FeNiO2 (P3m1), (0001) biaxial strain, ε = -3.6% by SevenNet-0 (machine-learned potential) => strain energy per atom 18.60 meV/atom, average in-plane normal stress (+ tensile, − compressive) -7.688 GPa
RuCoIrPtSi8 (Pmm2), -1.2% biaxial strain in the (001) plane by PBEsol => computed bandgap 0.0 eV
LaPb2TaO6 (C2/m), ε_biax = +2.4% in the (001) plane, all other strains zero by r2SCAN => nearest-neighbor distance averaged over all atoms 2.150 angstrom, min. Ta–1NN distance 1.979 angstrom, longest Ta–neighbour distance in the first coordination sphere 2.044 angstrom
ordered CdS0.8Te0.2 (I-4m2), using the Hg5S4Te cell parameters by PBEsol => nearest-neighbor distance averaged over all atoms 2.585 angstrom, average Cd-site bond length (4 nearest neighbors) 2.607 angstrom